Simulation summary

Cu6PtGa (P4/mmm), neutral Pt vacancy, 32-atom cell, from the pure elements by PBE => ΔEf 1.62 eV
orthorhombic VLi₃O₄ (#31), neutral Li-on-vanadium antisite defect, 32-atom cell, from the pure elements by revTPSS (remark: doubtful: it includes the strain energy of another functional's geometry) => ΔEf 9.58 eV
TaWS4 (P-6m2), neutral W-on-Ta antisite, 24-atom cell, from the pure elements by rVV10 (remark: doubtful: it includes the strain energy of another functional's geometry) => ΔEf 0.51 eV
hexagonal VSeTe (#187), neutral Te-on-Se antisite defect, 24-atom cell, from the pure elements by PET-OMat-S (machine-learned potential) (remark: doubtful: it includes the strain energy of another functional's geometry) => ΔEf 0.71 eV